{"compound": "O–P bond cleavage in adsorbed PO, leaving O* and P*, on Al3Ta(110) with Al termination", "method": "r²SCAN+rVV10//rev-vdW-DF2", "remark": "the same calculation in rev-vdW-DF2 missed its lab check; the saddle is mainly another motion than the bond's breaking", "activation barrier from the adsorbed reactant [eV]": 0.19}
{"compound": "rutile-based superlattice of TiO2 and HfO2 layered parallel to the (001) plane", "system": "sublayers of 2 and 1 cation planes, stress-free P21/c structure, axes as in undistorted rutile, ordered a ≤ b", "method": "r²SCAN+rVV10", "remark": "not checked against measurements; the rutile cell can't hold a distortion that may lower it; functionals give different space groups", "lattice constant a [Å]": 4.664, "lattice constant b [Å]": 4.664, "lattice constant c [Å]": 3.042, "volume per formula unit [Å³]": 33.09}